1. O_i near the a-HfO₂/a-In₃GaZn₂O₈ interface, layer: amorphous HfO₂, distance from interface 1: 5.9 Å, bonded atoms: 2 Hf + 1 O (charge +2), 3 Hf (charge -2): TASK (remark: one site in one model; includes a wider rearrangement of the stack; the defect moves or rebonds away from this site; not converged with the cell's size; the same calculation in HSE06 missed its lab check) effective correlation energy U (charge +1) -3.68 eV, effective correlation energy U (charge -1) -0.78 eV
2. HfO2/SiO2 on Si(110), Si dangling bond (backed by three Si, a centre of the Pb family) near the interface, 0.9 Å into the Si from interface 4, the lower (110) face of Si against SiO2: r²SCAN (remark: one site in one model; the same calculation in HSE06 failed its lab check) effective correlation energy U (charge 0) 0.82 eV